Calculated properties

At the HSEsol level, Ge2Sc2Te5 [P-3m1] shows a computed VBM–CBM gap of 1.10 eV.
According to DFT (LDA), AgCo₂Sn [F4̄3m] has a computed VBM–CBM gap of 0.00 eV.
According to DFT-r2SCAN, NaLiMg₂Pd₂H₆ [P3̄m1] has a computed VBM–CBM gap of 0.00 eV.
According to DFT-PBE, Tl₆NbAsSe₈ [P4̄3m] (biaxial ε_∥ = -1%, (001) plane) has a computed VBM–CBM gap of 0.77 eV.
According to mBJ, NaBaZrBiO₆ [P4₂/mmc] has a computed VBM–CBM gap of 2.35 eV.
At the DFT-HSE06 level, P₂Se₅ [Fdd2] (biaxial ε_∥ = -2.4%, (100) plane) shows a computed VBM–CBM gap of 1.22 eV.
According to PBEsol+D3, Mg₄CdZnAs₄ [Pm] (biaxial ε_∥ = -1.5%, (100) plane) has a computed VBM–CBM gap of 0.36 eV.
According to PBE+D3, Si₆GeC₅ [P31m] has a computed VBM–CBM gap of 1.62 eV.
According to HSE06@PBE, vacancy-ordered double perovskite Cs₂SnCl₆ (biaxial ε_∥ = +0.75%, (001) plane) has a computed VBM–CBM gap of 4.03 eV. When unstrained Cs2SnCl6 (vacancy-ordered double perovskite, Fm-3m) is measured, the band gap is 3.9 eV.
According to HSE06@PBE, Bi₂Sb₂S₃Te₃ [Cm] (+1.5% [010] uniaxial strain) has a computed VBM–CBM gap of 0.00 eV.
At the SCAN level, SiGe [P63mc] (-4.5% biaxial strain in the (11-20) plane) shows a computed VBM–CBM gap of 0.00 eV. Measurements on Si0.5Ge0.5 (alloy, amorphous) find an optical gap of 1.43 eV (film, hydrogenated a-Si,Ge:H, about 50 at.% Ge, magnetron sputtered, Tauc plot).
At the HSE06@PBE level, GaAlAsSb [P3m1] (biaxial ε_∥ = -2%, (0001) plane) shows a computed VBM–CBM gap of 0.94 eV.
According to DFT (LDA), AgCuSnSe₃ [Cm] has a computed VBM–CBM gap of 0.00 eV.
At the PBE0@PBE level, rorisite (CaFCl) [P4/nmm] shows a computed VBM–CBM gap of 8.20 eV.
At the GW (G0W0@LDA) level, ordered Hf₀.₅Ti₀.₅O₂ [P4̄m2] (keeping the HfZrO₄ lattice) shows a computed VBM–CBM gap of 3.55 eV. When Hf0.5Ti0.5O2 (orthorhombic, Pbcn) is measured, the optical gap is 3.42 eV (film, annealed, indirect allowed transition, XPS Hf:Ti 0.38:0.62, optical absorption).
At the PBE+D3(BJ) level, 15R-ZnS [R3m] (-0.5% [11̄00] uniaxial strain) shows a computed VBM–CBM gap of 2.10 eV. Experimentally, unstrained ZnS (β, zincblende, F-43m) has a band gap of 3.84 eV.
At the revPBE level, Ba₂InNbO₆ [P4/mmm] shows a computed VBM–CBM gap of 0.25 eV.
According to HSE06+D3(BJ), In₅P₂As₂Sb [Imm2] has a computed VBM–CBM gap of 0.55 eV.
At the GW (G0W0@PBE) level, ordered In₀.₅Ga₀.₅Se [R3m] shows a computed VBM–CBM gap of 1.11 eV.
At the HSE06@PBE level, Mo2SeTe3 [P3m1] shows a computed VBM–CBM gap of 1.00 eV.
At the LAK level, tetragonal SnF₂ (+2% (001) biaxial strain, out-of-plane dimension fixed) shows a computed VBM–CBM gap of 3.55 eV.
According to DFT-HSE06, HgZnO2 [P3m1] has a computed VBM–CBM gap of 0.41 eV.
At the DFT (LDA) level, NiAg₂In [P3m1] (external pressure of 8 GPa) shows a computed VBM–CBM gap of 0.00 eV.
At the HSE06@PBE level, Pb₂HfSnO₆ [I4mm] shows a computed VBM–CBM gap of 3.47 eV.